Computed values

Formula; Space group; experimental value; Method; Computed band gap [eV]
O7Ta2Th; C2/m, monoclinic; -; DFT-HSE06; 4.27
O14S2Te2Yb2Zn; P-1, triclinic; -; DFT-HSE06; 4.47
C8H7BF3K; Pca21, orthorhombic; -; DFT-HSE06; 4.12
RbCaCrCl6; P-31c; -; r2SCAN+U+rVV10; 3.08
FeUSe3; Cmcm; -; DFT-HSE06; 1.34
GaNaP3Sr2; C2/m, monoclinic; -; DFT-r2SCAN; 0.52
Ba2Np3Se8; C2/m, monoclinic; -; DFT-HSE06; 1.91
Cl5La4Mn; C2/m, monoclinic; -; DFT-HSE06; 0.00
K5NbP4Sr; Cc, monoclinic; -; r2SCAN+rVV10; 1.50
As2MnO7Rb; P-1, triclinic; -; DFT-HSE06; 3.03
Ag2Cu2O3; I41/amd, tetragonal; Ag2Cu2O3 (I41/amd): optical gap 2.2 eV (direct, RF magnetron sputtered film); DFT-HSE06; 2.27
Rb3YBi2S6; C2/m; -; DFT-HSE06; 2.75